DFT results

| crystal | symmetry | system | theory | result |
|---|---|---|---|---|
| Sc<sub>2</sub>RuAgC | P4/mmm | nitrogen incorporated on the carbon sublattice (NC), sublattice concentration 1/6 | DFT (PBEsol) | energy of substitution -2.0 eV |
| Ga<sub>5</sub>PAs<sub>3</sub>Sb(11-20) surface | R3m | 6.1-Å-thick slab | hybrid DFT (HSE06) | VBM depth below vacuum 5.4 eV |
| BeP<sub>2</sub> (beryllium diphosphide) | P4<sub>1</sub>2<sub>1</sub>2 | - | PET-OMat-S (machine-learned potential) | V/N 16 Å3/atom |
| Zr<sub>2</sub>Nb<sub>2</sub>CN | P4mm | neutral carbon-on-nitrogen antisite defect (CN), 24-atom simulation cell | WC | N(E) within ~0.4 eV of E<sub>F</sub> 0.720 states/eV per atom |